Simulation summary

r2SCAN-D4//ωB97X-D3(BJ) gives the gas-phase dissociative electron attachment e⁻ + SnMe3(Me-amd) → SnMe3 + Me-amd⁻ (Me-amd: N,N'-dimethylacetamidinato) (remark: not checked against measurements) a minimum energy thermochemically required for the reaction at 0 K of 1.30 eV.
r2SCAN with semicore states predicts that a Ga atom (bonded to 4 O at 1.82 to 1.91 Å) in amorphous In-Ga-O with In:Ga = 1:5 (defect-free, quenched sample 2) (remark: such values missed their lab check; a learned potential made the glass) has a ⁷¹Ga QCC (C_Q) of 14.2 MHz.
LAK + defect scattering theory gives a Ru interstitial (Ru_i) in CoSi2 (Fm-3m) (remark: not checked against measurements) a dilute-limit defect resistivity per at.% of 8.99 μΩ cm per at.%.
r2SCAN+rVV10 gives a 3-atom Cu cluster on bare NiSi(010), in the setting Pnma, whose b is the shortest axis (lowest form found, including any reaction with the surface) (remark: it reacts with the surface, and a lower structure may well be missing; the thin slab distorts; the surface is metastable, as it has a lower form) a minimum Cu-Cu interatomic distance in the cluster of 2.50 angstrom, a shortest bond length to surface Si of 2.31 angstrom, a sum of the Bader charges of the cluster atoms of -0.09 e, a net spin magnetization of the cluster by Hirshfeld partitioning of 0.0 Bohr magnetons and a binding energy of the cluster to the surface, relative to the free cluster in the same frozen geometry (positive if bound) of 9.92 eV.
DFT (r2SCAN) predicts that an O atom (bonded to 2 In and 2 Zn at 1.91 to 2.27 Å) in amorphous InGaZnO4 of low density (5.53 g/cm³) (defect-free, quenched sample 4) (remark: such values missed their lab check; a learned potential made the glass) has a ¹⁷O quadrupole coupling constant (C_Q) of 3.47 MHz and a η (EFG) of 0.42.
RPBE//r2SCAN+rVV10 predicts that the etch step (*O)2SiF2 + ClF3(g) → (*O)SiF3 + *OClF2 (ClF3 breaking the Si-O back bond; once the site has reacted with 1 HF) on (101) surface of α-cristobalite SiO2 with 4.9 fluorine atoms per square nanometer (1.63 nm² cell) (remark: not checked against measurements; other bonds change too) has a reaction energy ΔEr (product relative to isolated reactants) of 0.57 eV.
binary-encounter-Bethe (BEB) theory on Hartree-Fock orbitals with an ωB97M-V threshold predicts that gaseous Mn(MeCp) (name: (methylcyclopentadienyl)manganese) (remark: not checked against measurements; Hartree-Fock's electronic state may differ from DFT's) has an electron-impact ionisation rate coefficient for Maxwellian electrons at kT = 2 eV of 1.6e-15 m³/s, an electron-impact ionisation rate coefficient for Maxwellian electrons at kT = 3 eV of 7.8e-15 m³/s, an electron-impact ionisation rate coefficient for Maxwellian electrons at kT = 5 eV of 3.4e-14 m³/s and an electron-impact ionisation rate coefficient for Maxwellian electrons at kT = 10 eV of 1.4e-13 m³/s.
r2SCAN with semicore states gives an O atom (bonded to 1 In, 2 Ga and 1 Zn at 1.96 to 2.19 Å) in amorphous InGaZnO_x (In/Ga/Zn molar ratio 1/3/2) (defect-free, quenched sample 5) (remark: such values missed their lab check; a learned potential made the glass) a ¹⁷O quadrupole coupling constant (C_Q) of -1.53 MHz.
DFT (r2SCAN) gives GaAs (F-43m) at 6.25% Cd occupancy of the Ga site (1.4×10²¹ Cd atoms per cm³) (periodic array of neutral dopants, at the undoped r2SCAN lattice, no spin-orbit coupling) (remark: not checked against measurements) a v_doped/v_undoped (band velocity at the Fermi surface, supercell folding corrected) of 0.96, a Fermi-surface spectral weight of the unfolded band of 76 %, a Cd contribution to the band at the Fermi level of 5.9 % and a projection of the pristine host band onto the atom the dopant replaces, at the Fermi surface of 1.8 %.
LAK on r2SCAN geometries gives a Ga atom (bonded to 5 O; 3.98 Å from the defect) at an O vacancy holding two H (charge +2; as one H on metal and a hydroxyl; the missing O was bonded to 2 In, 1 Ga and 1 Zn; nearest metals Zn at 2.0 Å, Ga at 2.1 Å, In at 2.5 Å, In at 2.9 Å and Ga at 3.2 Å) in amorphous InGaZnO_x (In/Ga/Zn molar ratio 1/2/1) (remark: such values missed their lab check; a learned potential made the glass) a ⁷¹Ga QCC (C_Q) of 14.9 MHz.
hybrid DFT (HSE06) predicts that Sr on Si's site in zinc-blende GeSi (F-43m) has a highest stable charge q of 1 e.
HSE06 on r2SCAN geometries predicts that an O atom (bonded to 1 In and 3 Zn at 2.04 to 2.12 Å) in amorphous In-Zn oxide (In:Zn = 1:3) (defect-free, quenched sample 3) (remark: such values missed their lab check; a learned potential made the glass) has a ¹⁷O quadrupole coupling constant (C_Q) of -2.50 MHz.
PBE0-D3(BJ)//ωB97X-D3(BJ) gives the gas-phase ion-pair formation e⁻ + GaMe2(NH2) → GaMe(NH2)⁺ + CH3⁻ + e⁻ (remark: not checked against measurements) a minimum energy thermochemically required for the reaction at 0 K of 9.52 eV.
PBE0-D3(BJ)//ωB97X-D3(BJ) gives the gas-phase DI channel e⁻ + InClBr2 → 2e⁻ + InBr2⁺ + Cl (remark: not checked against measurements) a minimum energy thermochemically required for the reaction at 0 K of 11.39 eV.
transition-state theory on rev-vdW-DF2//r2SCAN+rVV10 predicts that the reaction MoO2Cl2 → MoO2Cl2* (between the inhibitors) at a full inhibitor layer of trimethoxy(propyl)silane (bound by Si(nPr)(OMe)3 → SiC5H13O2* + CH2O* + ½ H2; 2.0 per nm²) on clean molybdenum (110) surface (1.54 nm² cell, gas at 10 Pa) (remark: not checked against measurements; from a constrained structure, not a true saddle; the top may be a constrained point on the way into the layer; with estimated vibrations) has a log10(k_rev/s⁻¹) at 400 °C of -7.8 and a log10 of the reaction probability at 400 °C of -0.5.
HSE06+rVV10 on r2SCAN+rVV10 geometries gives single Fe atom on freestanding GaS monolayer with one S vacancy in the top S layer (remark: the same calculation in r2SCAN+rVV10 missed its lab check) a depth of the deepest binding site below the free-atom energy (positive if bound) of 3.33 eV, an ETS − E_free atom for penetration through the sheet of -0.49 eV, an energy of the lowest-energy site referenced to the adatom on the pristine sheet of -3.07 eV and an energy at the top of the pass-through path measured from the adatom state on the pristine monolayer of -0.24 eV.